1. ZnGeN2 (R3m), Sb substituting for Ge, 1 in 7: PBEsol (remark: doubtful) c-axis lattice parameter 15.72 Å, average distance from the impurity site to the 4 nearest atoms 2.146 Å
2. rhombohedral Mg₃Zn₂O₅ (#166), neutral Mg_Zn center, supercell size: 40 atoms: PBE mean outward NN displacement Δr around the defect -0.028 Å, displacement d_max of the most displaced host atom 0.028 Å